Computed values

trigonal CsGdW2O8 (P-3m1) | DFT-r2SCAN | magnitude of the Gd spin magnetic moment with spin-orbit coupling: 6.83 μ_B | total spin moment (SOC included): 6.97 μB per formula unit